Simulation summary

reaction Ir(CH2CHCHCH2)(Cp)* → Ir(cyclo[CCHCHCHCH])(CH2CHCHCH2)* + H* on Ir(100)
functional: harmonic transition-state theory on rev-vdW-DF2
remark: this method missed its lab check on barriers
log10(k1/s⁻¹), forward step, T = 200 °C: 7.0
log10(k1/s⁻¹), forward step, T = 300 °C: 8.1
log10(k1/s⁻¹), forward step, T = 400 °C: 8.9
base-10 logarithm of the reactive sticking coefficient at 300 °C: 0.0

reaction Co(iPr-amd)* + O* → Co* + CH3CH(CH3)NC(CH3)(O)NCH(CH3)CH3* on Co(0001), iPr-amd: N,N'-diisopropylacetamidinate
functional: harmonic transition-state theory on r²SCAN+rVV10//rev-vdW-DF2
remark: the same calculation in rev-vdW-DF2 missed its lab check on barriers; its magnetic state may differ from rev-vdW-DF2's; the path's real top is probably higher; only an estimate, as no saddle converged
lg(kf/s⁻¹) at 200 °C, site-normalised, unit coverages: -8.8
lg(kf/s⁻¹) at 300 °C, site-normalised, unit coverages: -5.2
lg(kf/s⁻¹) at 400 °C, site-normalised, unit coverages: -2.7
log10 of the reverse rate coefficient in s⁻¹ per surface site at 300 °C, for unit coverages of the reacting species: 4.5

dissociation of adsorbed SiH3Cl into SiH2Cl* and H* on the Ru/Si-terminated (110) surface of CsCl-type RuSi at a Cl precoverage of 7.2 nm⁻², supercell area of 0.97 nm²
functional: harmonic transition-state theory on RPBE//rev-vdW-DF2
remark: the layer rearranges into a higher form than its reference, and a lower one may exist; the surface itself rearranges; the reactant is unbound in this method, so this means little
log10(k1/s⁻¹), forward step, T = 200 °C: 9.9
log10(k1/s⁻¹), forward step, T = 300 °C: 10.4
log10(k1/s⁻¹), forward step, T = 400 °C: 10.8

reaction MoH2(EtCp)2* → MoH2(EtCp)* + (EtCp)* on Mo(110) precovered with 9.1 H per nm², supercell area of 1.75 nm²
functional: harmonic transition-state theory on optB88-vdW//rev-vdW-DF2
remark: the same calculation in rev-vdW-DF2 missed its lab check on clean surfaces' barriers; an adsorbate's ring lies on the surface, and has nearly left its metal; only an estimate, as no saddle converged; may be too fast, as any rise to the separated fragments isn't counted
log10(k1/s⁻¹), forward step, T = 200 °C: 7.7
log10(k1/s⁻¹), forward step, T = 300 °C: 8.6
log10(k1/s⁻¹), forward step, T = 400 °C: 9.3

CH3CCH3* → CH3CCH2* + H*, Al/Cu-terminated θ-CuAl2(101)
functional: harmonic transition-state theory on r²SCAN+rVV10//rev-vdW-DF2
remark: the same calculation in rev-vdW-DF2 missed its lab check on barriers
log10(k1/s⁻¹), forward step, T = 200 °C: 4.1
log10(k1/s⁻¹), forward step, T = 300 °C: 5.6
log10(k1/s⁻¹), forward step, T = 400 °C: 6.6
log10 of the reverse rate coefficient in s⁻¹ per surface site at 300 °C, for unit coverages of the reacting species: 2.1

splitting of an adsorbed SiHSiH molecule into 2 SiH adspecies on Rh(100)
functional: harmonic transition-state theory on RPBE//rev-vdW-DF2
remark: an adsorbate has partly split
log10(k1/s⁻¹), forward step, T = 200 °C: 0.7
log10(k1/s⁻¹), forward step, T = 300 °C: 2.9
log10(k1/s⁻¹), forward step, T = 400 °C: 4.4

Cl loss from SiHCl3* to give SiHCl2* and Cl* on the Si-terminated (110) facet of Mo3Si already carrying 7.4 Br adatoms per nm², supercell area of 1.35 nm²
functional: harmonic transition-state theory on optB88-vdW//rev-vdW-DF2
remark: the same calculation in rev-vdW-DF2 missed its lab check on clean surfaces' barriers; the barrier may be too high, as the path starts above the reactants' lowest state; the layer rearranges into a higher form than its reference, and a lower one may exist; a lower path may have been missed
log10(k1/s⁻¹), forward step, T = 200 °C: -13.2
log10(k1/s⁻¹), forward step, T = 300 °C: -9.0
log10(k1/s⁻¹), forward step, T = 400 °C: -5.9
log₁₀ of the reaction probability per gas-surface collision at 300 °C, without blocking by the layer: -21.5

CH3NH2* → CH3* + NH2* on the Al/Cu-terminated η2-CuAl(001) surface, indexed with b < c < a
functional: harmonic transition-state theory on rev-vdW-DF2
remark: this method missed its lab check on barriers
log10(k1/s⁻¹), forward step, T = 200 °C: -5.5
log10(k1/s⁻¹), forward step, T = 300 °C: -2.2
log10(k1/s⁻¹), forward step, T = 400 °C: 0.1
log10 of the reverse rate coefficient in s⁻¹ per surface site at 300 °C, for unit coverages of the reacting species: -11.9
base-10 logarithm of the reactive sticking coefficient at 300 °C: -7.6

reaction CoCp(CO)2* → Co(CO)2* + (Cp)* on Si-terminated CoSi2(111) precovered with 8.1 H per nm², supercell area of 1.49 nm²
functional: harmonic transition-state theory on rev-vdW-DF2
remark: this method missed its lab check on clean surfaces' barriers; the layer has a lower arrangement that the search missed; DFT didn't follow the whole path; may be too fast, as any rise to the separated fragments isn't counted
log10(k1/s⁻¹), forward step, T = 200 °C: 6.0
log10(k1/s⁻¹), forward step, T = 300 °C: 7.2
log10(k1/s⁻¹), forward step, T = 400 °C: 8.0
log₁₀ of the reaction probability per gas-surface collision at 300 °C, without blocking by the layer: -0.1

elementary step CH3CH* + * → CH3C* + H* on Ni2Al3(10-11) with Al termination
functional: harmonic transition-state theory on RPBE//rev-vdW-DF2
log10(k1/s⁻¹), forward step, T = 200 °C: -1.7
log10(k1/s⁻¹), forward step, T = 300 °C: 1.0
log10(k1/s⁻¹), forward step, T = 400 °C: 2.9
log10 of the reverse rate coefficient in s⁻¹ per surface site at 300 °C, for unit coverages of the reacting species: -2.9

reaction H2* → 2 H* on Si-terminated C54-TiSi2(111) precovered with 10.3 Cl per nm², supercell area of 1.36 nm²
functional: harmonic transition-state theory on rev-vdW-DF2
remark: this method missed its lab check on clean surfaces' barriers; the surface itself rearranges; the layer rearranges into a lower form than its reference; an adsorbed state may be short-lived; the layer has a lower arrangement that the search missed; the barrier may be far too high, as the path may not begin at the reactant's lowest pose; counts from the reactant's rearranged layer; the top may be too high, as its layer is in a higher form than the reactant's; may include a further rebuilding of the surface
log10(k1/s⁻¹), forward step, T = 200 °C: 5.5
log10(k1/s⁻¹), forward step, T = 300 °C: 6.2
log10(k1/s⁻¹), forward step, T = 400 °C: 6.7

reaction Hf(HCl)Cp2NCl* → HfCp2NCl* + HCl* on Hf/N-terminated HfN(100)
functional: harmonic transition-state theory on r²SCAN+rVV10//rev-vdW-DF2
remark: the same calculation in rev-vdW-DF2 missed its lab check on barriers; a reactant or product has no intact minimum
log10(k1/s⁻¹), forward step, T = 200 °C: 12.4
log10(k1/s⁻¹), forward step, T = 300 °C: 12.4
log10(k1/s⁻¹), forward step, T = 400 °C: 12.4

the reaction CH3CH2I* → CH3CHI* + H* on Ru(0001) precovered with 1.3 cod per nm², 1.59 nm² cell, cod: 1,5-cyclooctadiene
functional: harmonic transition-state theory on rev-vdW-DF2
remark: this method missed its lab check on clean surfaces' barriers; a lower path, on which other bonds change too, may exist; may be too fast, as any rise to the separated fragments isn't counted; a reactant or product has no intact minimum; further bonds break past the saddle
log10(k1/s⁻¹), forward step, T = 200 °C: 4.9
log10(k1/s⁻¹), forward step, T = 300 °C: 6.2
log10(k1/s⁻¹), forward step, T = 400 °C: 7.2

surface reaction Al(CH3)2Cl* + Ti(CH3)Cl3* ⟶ Al(CH3)2Cl2* + Ti(CH3)Cl2* on the Al-terminated Al3Ti(110) slab
functional: harmonic transition-state theory on optB88-vdW//rev-vdW-DF2
remark: the same calculation in rev-vdW-DF2 missed its lab check on barriers; an adsorbate has partly split; further bonds break past the saddle
lg(kf/s⁻¹) at 200 °C, site-normalised, unit coverages: 5.0
lg(kf/s⁻¹) at 300 °C, site-normalised, unit coverages: 6.3
lg(kf/s⁻¹) at 400 °C, site-normalised, unit coverages: 7.2

reaction Ni(CH2CHCH2)(Cp)* → Ni(cyclo[CCHCHCHCH])(CH2CHCH2)* + H* on Al/Ni-terminated NiAl(110) precovered with 12.8 Al per nm², supercell area of 0.94 nm²
functional: harmonic transition-state theory on r²SCAN+rVV10//rev-vdW-DF2
remark: the same calculation in rev-vdW-DF2 missed its lab check on clean surfaces' barriers; the surface itself rearranges; a lower path, on which other bonds change too, may exist
log10(k1/s⁻¹), forward step, T = 200 °C: -10.0
log10(k1/s⁻¹), forward step, T = 300 °C: -6.0
log10(k1/s⁻¹), forward step, T = 400 °C: -3.2

the reaction ZrCpCl* → Zr(Cp)* + Cl* on Si-terminated ZrSi2(021) (axes c < a < b)
functional: harmonic transition-state theory on r²SCAN+rVV10//rev-vdW-DF2
remark: the same calculation in rev-vdW-DF2 missed its lab check on barriers
log10(k1/s⁻¹), forward step, T = 200 °C: 5.5
log10(k1/s⁻¹), forward step, T = 300 °C: 6.8
log10(k1/s⁻¹), forward step, T = 400 °C: 7.7
log10 of the reverse rate coefficient in s⁻¹ per surface site at 300 °C, for unit coverages of the reacting species: 4.8